PBE+D3 gives Rb5PCl2 (space group P4/mmm) (remark: doubtful: it includes the strain energy of another functional's geometry) a formation energy of -1.00 eV per atom.